DFT results

Q: What does r2SCAN, against HSE06's band edges give for a H interstitial defect (H_i) in Tm3Al5O12 garnet (remark: 4f levels left out)?
A: The donor transition level below the conduction band minimum is 2.15 eV, the acceptor ionization energy is 4.42 eV, the depth of the defect's deepest level from the nearer band edge is 2.15 eV and the ΔE_form(H_i, q = +1, E_F = E_VBM) for a H2 gas reservoir is -1.94 eV.

Q: What does r2SCAN+rVV10 give for monoclinic Cl1 La1 S1 (P21/c)?
A: The mass per unit volume is 4.01 g/cc, the energy above the lowest-energy combination of other phases is 11 meV atom⁻¹ and the atomisation energy per atom is 5.55 eV atom⁻¹.
In experiments on Cl1 La1 S1 (orthorhombic, α-CeSI type, Pbca), the density is 4.16 g/cm³ (X-ray density, X-ray powder diffraction).

Task: estimate the r2SCAN meta-GGA result for a (221)-oriented tetragonal Li1 O8 Pa2 Ta1 surface (P-42m).
Answer: surface energy 0.98 J m-2

Task: estimate the r2SCAN meta-GGA result for a (10-17)-oriented rhombohedral C1 Ta2 surface (R-3m).
Answer: surface energy 3.01 J m-2

Q: What does HSE06 hybrid DFT give for triclinic Al8 As5 Ga2 P5 (P1)?
A: The calculated E_g^dir is 2.59 eV, the mass per unit volume is 3.39 g/cc and the energy above the lowest-energy combination of other phases is 18 meV atom⁻¹.

Q: What does rev-vdW-DF2 give for AuSb3I12Br8Cl24 (P-1)?
A: The net magnetic moment μ is 0.00 μ_B/atom.

Q: What does r2SCAN meta-GGA give for tetragonal S4 Se1 Zn5 (I-4m2) (remark: no self-trapped carrier was found)?
A: The self-trapping energy of the hole polaron is 0.00 eV.

Task: estimate the HSEsol result for Cs20As4TeS15F8 (Cm).
Answer: calculated energy gap 2.73 eV

Task: estimate the the study of a defect (r2SCAN, against HSE06's band edges) result for a H interstitial defect (H_i) in cubic Ir2 S4 Zn1 (Fd-3m).
Answer: defect formation energy E_f (E_F at midgap, most favorable chemical potentials) 2.21 eV and defect formation energy of interstitial hydrogen in the +1 charge state for E_F at the top of the valence band 1.24 eV

Task: estimate the r2SCAN meta-GGA result for a neutral Fe vacancy defect (Vac_Fe) in cubic Fe4 Mn1 Si3 (Im-3m).
Answer: ΔM_tot per vacancy -2 Bohr magnetons

Q: What does r2SCAN meta-GGA give for Al3RhS6 (R3)?
A: The ΔE_f is -1.04 eV atom⁻¹.

Task: estimate the r2SCAN+rVV10 result for tetragonal Cd1 In2 Pd1 Te4 (I-42m).
Answer: net magnetic moment μ 0.00 μ_B/atom